Simulation summary

* CsAgCoTe₂ (#66): r2SCAN+rVV10 formation energy per atom -0.5 eV per atom
* KPdCrF₆ (#9): r2SCAN+U formation energy per atom -2.5 eV per atom